{"formula": "Nb4As3N", "sg": "C2, #5", "xc": "r²SCAN", "remark": "doubtful: the cell and its end members may not have kept one structure", "energy relative to the composition-weighted average of NbN and NbAs in their I41md forms [meV per atom]": 314.7}
{"formula": "Nb4AsN3", "sg": "C2", "xc": "r²SCAN", "energy relative to the composition-weighted average of NbN and NbAs in their I41md forms [meV per atom]": 387.5}